Task: estimate the GGA-PBEsol result for bulk diffusion of O in fcc Al (remark: the same calculation in r2SCAN missed its lab check).
Answer: migration barrier of the interstitial O 1.04 eV

Q: What does RPBE give for bulk diffusion of O in fcc Rh (remark: the same calculation in r2SCAN missed its lab check)?
A: The migration barrier of the interstitial O is 1.33 eV.

Task: estimate the RPBE result for O diffusion along the symmetrical [11̄0] tilt boundary (Σ = 3, (111) boundary plane) in face-centred cubic Cu (remark: the same calculation in r2SCAN missed its lab check).
Answer: migration barrier of the interstitial O (along [1-10]) 0.52 eV and migration barrier of the interstitial O (along [11-2]) 0.52 eV

Task: estimate the RPBE result for O diffusion along the coincidence interface of Rh(111) with O-terminated α-quartz SiO2(0001) (periodic interface cell with 13:4 surface cells, 13.9° between the lattices, SiO₂ strain -1.5% × -1.5%) (remark: the same calculation in r2SCAN missed its lab check; an idealized interface).
Answer: migration barrier of the interstitial O (along [-101]) 1.82 eV and migration barrier of the interstitial O (along [1-21]) 1.82 eV

Task: estimate the GGA-PBEsol result for O diffusing through the bulk of bcc Mo (remark: the same calculation in r2SCAN missed its lab check; the saddle lies below the minimum in this method, so it's no true barrier).
Answer: migration barrier of the interstitial O -0.07 eV